{"compound": "TaN(001)–amorphous HfO2–TaN(001) junction with O added at an areal density of 4.8 nm⁻²", "system": "model's 16 Hf atoms bonded to six O in the amorphous HfO2 in a stack", "method": "PBEsol on r2SCAN geometries", "remark": "atoms' shifts narrowly missed their lab check; one small model of the interface; the stack has a lower, rebuilt form; the shift's zero is unsure by a few tenths of an eV; the frozen core made Hf's shifts 21% too large in test molecules", "mean Hf 4f initial-state CLS with respect to the average line position 3–5.5 Å from the metal in a-HfO2 [eV]": 0.03, "minimum initial-state contribution to the Hf 4f binding-energy shift, measured from the mean line 3 to 5.5 Å into the amorphous HfO2 from the metal [eV]": -0.70, "highest Hf 4f binding energy shift without final-state screening, with zero at the mean line in amorphous HfO2 at a distance of 3 to 5.5 Å from the metal [eV]": 0.31}